When Al(CH3)3 adsorbed on Rh(111) already carrying 7.0 CH3 adsorbates per square nanometre (1.01 nm² of surface per periodic cell) is calculated with rev-vdW-DF2, the longest Al–C bond in the adsorbed species is 1.98 Å.

We ran rev-vdW-DF2 on Al(hfac)(CH3)2 adsorbed on Cu(111) (hfac: hexafluoroacetylacetonate) and found that its longest Al–C bond in the adsorbed species is 1.96 Å, its aluminum–oxygen bond length in the adsorbate is 1.88 Å, its oxygen–carbon bond length in the adsorbate is 1.27 Å, its length of the longest C-C bond within the adsorbed species is 1.54 Å and its carbon–fluorine bond length in the adsorbate is 1.35 Å.

When the Al(CH3)3/NiAl(110) adsorption system (Al/Ni-terminated, 8.5 CO/nm² preadsorbed) (0.94 nm² of surface per periodic cell) is calculated with rev-vdW-DF2 (remark: it may split as it lands), the longest Al–C bond in the adsorbed species is 1.98 Å.